Calculated properties

When In-site Mg at the 90° P-core Shockley partial in InP (F-43m) (Burgers vector 1/6⟨112⟩, line along ⟨110⟩, glide plane (111), core structure: glide set, with the double-period reconstruction, one defect per 16.7 Å of line) is calculated with DFT-r2SCAN, the dNN(Mg) at the dislocation core, q = -1 is 2.53 Å, the Löwdin atomic charge of Mg at the dislocation core (defect charge state -1) is 1.43 e, the distance of the lowest-energy site from the dislocation core centre, charge state -1 is 1.1 Å and the ΔV/V (Voronoi) of its most favorable site in the clean core (q = -1) is 4.4 %.
When the Ta-N pair (Ta_Hf–N_O) in baddeleyite-type HfO2 (O site in a shell of 3 Hf, mean radius 2.08 Å, charge states +3 and +2 with net moments of 1 μB and 0 μB respectively, the +2 state being metastable) is calculated with DD-r²SCAN (remark: one charge is never the lowest (negative U); the pair isn't bound at some charges), the transition level ε(3+/2+) measured from the VBM is 2.28 eV and the transition level ε(3+/2+) measured down from the CBM is 4.30 eV.
We ran r²SCAN+rVV10 on the reaction Ge-Se + HF → Ge-F + H-Se of one molecule with one Ge-Se bond in a-GeSe (at one Ge–Se bond taken as typical, 2.4 Å long and at 96° to the leaving atom's other bond, attacked Ge coordinated to 2 Se and 2 Ge, leaving Se to 2 Ge) (remark: not checked against measurements; a learned potential made the glass) and found that its energy of the pre-reaction complex relative to the gas-phase molecule and the bare glass is -0.38 eV.
We ran r²SCAN+rVV10 on rev-vdW-DF2 geometries on an ordered monolayer of the phosphonic acid C6H7O3P (R-PO(OH)2 → RPO3* + H2, R = phenyl) on clean Rh(111) (packing density 4.02 molecules/nm², 2 per supercell) (remark: this kind of calculation missed its lab check; such changes were mostly too negative) and found that its ΔWF upon coating is -1.05 eV.
We ran DFT-HSE06 on the vacancy-Si pair (V_As–Si_As) in ZB GaAs (charge -1, spin 1/2, about C1 symmetry, nucleus: As with 4 Ga at 2.44 to 2.48 Å, 2.48 Å from the atom with the most spin) (remark: this charge is never the stable one; the isotropic part lacks core polarization; in a test radical the isotropic part was over 25% off the all-electron value) and found that its ⁷⁵As A-tensor principal value closest to zero is 98.7 MHz, its intermediate-magnitude principal value of the ⁷⁵As hyperfine tensor is 103 MHz and its arsenic-75 hyperfine tensor eigenvalue with the largest absolute value is 155 MHz.
When K on Mo's site in 2H-MoSe2 (P63/mmc) (with the pure elements as reservoirs) is calculated with rev-vdW-DF2 with HSE06 band edges (remark: not checked against measurements), the E_form (EF at midgap) is 5.93 eV and the most stable charge state with the Fermi level at midgap is -1 e.
When the P-Mg pair (P_Si–Mg_Si) in 4H-SiC (4H polytype, charge 0, spin 1/2, on the quasi-cubic site of Si and the quasi-cubic site of Si, about C1 symmetry, nucleus: P with 4 C at 1.74 to 1.84 Å, part of the defect, 3.79 Å from the atom with the most spin) is calculated with DFT-HSE06 (remark: the isotropic part lacks core polarization), the smallest-magnitude principal value of the ³¹P hyperfine tensor is -4.30 MHz, the ³¹P hyperfine parameter Ayy (principal value of intermediate magnitude) is -5.73 MHz and the largest-magnitude principal value of the ³¹P hyperfine tensor is -5.81 MHz.
We ran DFT-HSE06 on the N-F pair (N_O–F_O) in cubic Y2O3 (charge +1, spin 1/2, about C1 symmetry, nucleus: O with 4 Y at 2.26 to 2.35 Å, 3.02 Å from the atom with the most spin) and found that its ¹⁷O A-tensor eigenvalue of smallest magnitude is -4.57 MHz, its ¹⁷O principal hyperfine coupling constant (middle by magnitude) is -4.60 MHz, its ¹⁷O HFC principal value Aii (greatest in magnitude) is -20.4 MHz and its A_iso^core(¹⁷O) is 4.30 MHz.
When one Ta atom on free-standing monolayer 1H-MoSe2 with two neighbouring empty Se columns is calculated with r²SCAN+rVV10 (remark: not checked against measurements; leaving the opening costs more; at its deepest site the atom has taken the place of one Mo, which it pushed off), the penetration barrier through the sheet from the most stable site is 0.91 eV.
We ran DFT-PBEsol on Ag impurity at the coincidence interface of (110)-oriented Mo and (0001)-oriented Ti (interfacial solute density of one atom per 1.05 nm², 15:14 surface cells in coincidence at 0.4°, titanium layer strained by 1.4% and -0.6%) (remark: the same calculation in r2SCAN missed its lab check; an idealized interface, with no sites tried inside the Ti; the partner has distorted; a lower, rearranged form isn't counted) and found that its solute-induced change in the work of separation per solute atom in the Rice-Wang model, solute on the Mo side after fracture (negative = embrittling) is -0.90 eV.
When gaseous AlMe2(nBu) (name: butyldimethylaluminium) is calculated with G0W0@ωB97X-D3(BJ)//ωB97X-D3(BJ) (remark: not checked against measurements), the binding energy of occupied level 8 counted down from the HOMO, degenerate levels counted once is 13.9 eV, the binding energy of occupied level 9 counted down from the HOMO, degenerate levels counted once is 14.6 eV, the binding energy of occupied level 10 counted down from the HOMO, degenerate levels counted once is 15.9 eV, the binding energy of occupied level 11 counted down from the HOMO, degenerate levels counted once is 18.8 eV, the binding energy of occupied level 12 counted down from the HOMO, degenerate levels counted once is 20.9 eV and the binding energy of occupied level 13 counted down from the HOMO, degenerate levels counted once is 21.6 eV.
When the vacancy-F pair (V_O–F_O) in hexagonal La2O3 (P-3m1) (charge -1, spin 1, on the O site with 6 La at a mean 2.73 Å and the O site with 4 La at a mean 2.39 Å, about Cs symmetry, nucleus: La with 6 O at 2.41 to 3.04 Å, with the most spin) is calculated with PBEsol on HSE06 geometries, the net unpaired spin inside the atomic Voronoi polyhedron is 0.414 electrons.